{"compound": "O4 Sb1 Sc1", "space_group": "P21212, orthorhombic", "method": "r²SCAN", "lattice thermal conductivity along the most conductive direction at 300 K (BTE, r2SCAN) [W/m-K]": 20.29}
{"compound": "cadmium telluride CdTe2", "space_group": "Pa-3, cubic", "system": "temperature: 300", "method": "r2SCAN+rVV10", "lattice thermal conductivity along the most conductive direction at 300 K (BTE, r2SCAN) [W/m-K]": 0.78, "isotope-pure κph at T = 300 K, averaged over directions (BTE, r2SCAN) [W/m-K]": 0.79, "Γ_4ph/Γ_total of heat-carrying phonons at 300 K (r2SCAN, BTE) [%]": 13.1, "phonon mean free path at 50% cumulative lattice thermal conductivity at 300 K (BTE, r2SCAN) [nm]": 16.7, "r2SCAN phonon thermal conductivity in the a direction at 300 K from Boltzmann transport theory [W/m-K]": 0.78, "lattice thermal cond. κ_latt ∥ b (T = 300 K, r2SCAN, Boltzmann eq.) [W/m-K]": 0.78}
{"compound": "Al4 As4 Ge1 Si1", "space_group": "Pmn21, orthorhombic", "method": "r²SCAN", "lattice thermal conductivity along the most conductive direction at 300 K (BTE, r2SCAN) [W/m-K]": 76.81}
{"compound": "Be1 Ge1 P2 Se2 Zn2", "space_group": "P-4m2, tetragonal", "system": "temperature: 300", "method": "r²SCAN", "lattice thermal conductivity along the most conductive direction at 300 K (BTE, r2SCAN) [W/m-K]": 32.03, "isotope-pure κph at T = 300 K, averaged over directions (BTE, r2SCAN) [W/m-K]": 30.63, "Γ_4ph/Γ_total of heat-carrying phonons at 300 K (r2SCAN, BTE) [%]": 8.3, "phonon mean free path at 50% cumulative lattice thermal conductivity at 300 K (BTE, r2SCAN) [nm]": 237.5, "r2SCAN phonon thermal conductivity in the a direction at 300 K from Boltzmann transport theory [W/m-K]": 32.03, "lattice thermal cond. κ_latt ∥ b (T = 300 K, r2SCAN, Boltzmann eq.) [W/m-K]": 32.03}
{"compound": "calcium ruthenium hydride CaRu2H6", "space_group": "Pnma, orthorhombic", "system": "temperature: 300", "method": "r²SCAN", "lattice thermal conductivity along the most conductive direction at 300 K (BTE, r2SCAN) [W/m-K]": 5.35, "isotope-pure κph at T = 300 K, averaged over directions (BTE, r2SCAN) [W/m-K]": 4.84, "Γ_4ph/Γ_total of heat-carrying phonons at 300 K (r2SCAN, BTE) [%]": 17.0, "phonon mean free path at 50% cumulative lattice thermal conductivity at 300 K (BTE, r2SCAN) [nm]": 37.0, "r2SCAN phonon thermal conductivity in the a direction at 300 K from Boltzmann transport theory [W/m-K]": 4.43, "lattice thermal cond. κ_latt ∥ b (T = 300 K, r2SCAN, Boltzmann eq.) [W/m-K]": 4.18}
{"compound": "As1 Ga1 S1 Zn1", "space_group": "R3m, rhombohedral", "system": "temperature: 300", "method": "r2SCAN+rVV10", "lattice thermal conductivity along the most conductive direction at 300 K (BTE, r2SCAN) [W/m-K]": 22.68, "isotope-pure κph at T = 300 K, averaged over directions (BTE, r2SCAN) [W/m-K]": 21.95, "Γ_4ph/Γ_total of heat-carrying phonons at 300 K (r2SCAN, BTE) [%]": 12.1, "phonon mean free path at 50% cumulative lattice thermal conductivity at 300 K (BTE, r2SCAN) [nm]": 274.0, "r2SCAN phonon thermal conductivity in the a direction at 300 K from Boltzmann transport theory [W/m-K]": 22.68, "lattice thermal cond. κ_latt ∥ b (T = 300 K, r2SCAN, Boltzmann eq.) [W/m-K]": 22.68}
{"compound": "copper aluminum oxide CuAlO2", "space_group": "P63/mmc, hexagonal", "method": "r²SCAN", "lattice thermal conductivity along the most conductive direction at 300 K (BTE, r2SCAN) [W/m-K]": 86.12}
{"compound": "orthorhombic CaSnO3", "method": "r²SCAN", "lattice thermal conductivity along the most conductive direction at 300 K (BTE, r2SCAN) [W/m-K]": 7.02}